compound, space group, case, functional, remark, result, experiment
C2 Si1 W1, "P63mc, #186", uniaxial strain ε = +3% along [11-20], LDA, -, N(E) within ~0.2 eV of E_F 0.346 states/eV per atom, -
VNbN2, P3m1, -, GGA-PBE, -, N(E) within ~0.2 eV of E_F 0.555 states/eV per atom; mean Fermi velocity ⟨v_F⟩ 2.639 10⁵ m/s, -
Ag6 Ga1 Sb1, "Pmm2, #25", uniaxial strain ε = -1.5% along [100], optB88-vdW, -, N(E) within ~0.2 eV of E_F 0.293 states/eV per atom, -
C1 Hf1 P3 Ti3, "R3m, #160", -, GGA-PBE, -, N(E) within ~0.2 eV of E_F 0.481 states/eV per atom, -
KInOSe, Pmm2, -1.2% uniaxial strain along [100], LAK, -, N(E) within ~0.2 eV of E_F 0.080 states/eV per atom, -
Cr1 Mo2 N4 W1, "P-3m1, #164", -, revPBE, -, N(E) within ~0.2 eV of E_F 0.487 states/eV per atom, -
Te8 W1 Zr1, "P422, #89", -, GGA-PBE, -, N(E) within ~0.2 eV of E_F 0.285 states/eV per atom, -
hcp Fe, P63/mmc, -, LDA, -, N(E) within ~0.2 eV of E_F 1.161 states/eV per atom; mean Fermi velocity ⟨v_F⟩ 3.897 10⁵ m/s; Hill-averaged shear modulus G_H 211.0 GPa; VRH Young's modulus 527.0 GPa, "Fe (Im-3m): Young's modulus = 210 GPa (99% Fe); Fe (bcc, Im-3m): shear modulus = 83 GPa"
Au1 Se1 Te1 Tl1, "P3m1, #156", pressure: 2 GPa, SCAN, doubtful, N(E) within ~0.2 eV of E_F 0.301 states/eV per atom, -
Tl2PBr, P4/mmm, -, r2SCAN+rVV10, -, N(E) within ~0.2 eV of E_F 0.370 states/eV per atom; mean Fermi velocity ⟨v_F⟩ 7.028 10⁵ m/s, -
Ge1 Si1, "I-4m2, #119", -, GGA-PBE, -, N(E) within ~0.2 eV of E_F 0.374 states/eV per atom; mean Fermi velocity ⟨v_F⟩ 13.13 10⁵ m/s, -
Mo1 S3 Se1 Sn1, "P3m1, #156", -, PBE+D3(BJ), doubtful, N(E) within ~0.2 eV of E_F 0.176 states/eV per atom, -
LaPt5, P6/mmm, -, GGA-PBEsol, -, N(E) within ~0.2 eV of E_F 0.721 states/eV per atom, -
N3 Ti2 Zr1, "I4/mmm, #139", uniaxial strain ε = -1.5% along [100], GGA-PBEsol, -, N(E) within ~0.2 eV of E_F 0.370 states/eV per atom; strain energy per atom 3.171 meV/atom; uniaxial stress (tension positive) -6.584 GPa, -
O2 Sn1 Zn1, "P3m1, #156", pressure: 12 GPa, GGA-PBEsol, -, N(E) within ~0.2 eV of E_F 0.169 states/eV per atom; mean Fermi velocity ⟨v_F⟩ 4.582 10⁵ m/s; enthalpy relative to the R-3m phase -5.41 meV/atom, -
Ag5 As1 Br2, "R-3m, #166", -, GGA-PBE, -, N(E) within ~0.2 eV of E_F 0.179 states/eV per atom, -
Ge2 Sb1 Te5 V1, "P3m1, #156", uniaxial strain ε = -0.5% along [11-20], rev-vdW-DF2, -, N(E) within ~0.2 eV of E_F 0.446 states/eV per atom; spin polarization near the Fermi level 90.67 %; largest on-site spin moment 2.105 μ_B; strain energy per atom 0.149 meV/atom; uniaxial stress (tension positive) -0.284 GPa, -
Au2Bi, Fd-3m, -, LAK, -, N(E) within ~0.2 eV of E_F 0.220 states/eV per atom, -
Cd1 Pb1 S1 Se1, "Pmm2, #25", -, GGA-PBEsol, -, N(E) within ~0.2 eV of E_F 0.051 states/eV per atom, -
La2Au2GeIn, P3m1, +3% uniaxial strain along [1-100], r²SCAN, -, N(E) within ~0.2 eV of E_F 0.549 states/eV per atom; strain energy per atom 4.309 meV/atom; uniaxial stress (tension positive) 1.753 GPa, -
Cu1 W1, "R-3m, #166", "(0001) biaxial strain, ε = -1.5%", GGA-PBEsol, -, N(E) within ~0.2 eV of E_F 0.578 states/eV per atom; mean Fermi velocity ⟨v_F⟩ 6.174 10⁵ m/s; strain energy per atom 12.40 meV/atom; mean in-plane stress σ_∥ (positive = tensile) -9.649 GPa, -
Mn2 Nb3 V3, "R3m, #160", -, GGA-PBE, -, N(E) within ~0.2 eV of E_F 1.084 states/eV per atom, -
ZrP, Fm-3m, at 5 GPa, GGA-PBEsol, -, N(E) within ~0.2 eV of E_F 0.432 states/eV per atom; mean Fermi velocity ⟨v_F⟩ 8.186 10⁵ m/s, -
Ni2 Ta1, "I4/mmm, #139", pressure: 15 GPa, GGA-PBEsol, -, N(E) within ~0.2 eV of E_F 0.438 states/eV per atom; mean Fermi velocity ⟨v_F⟩ 4.224 10⁵ m/s, -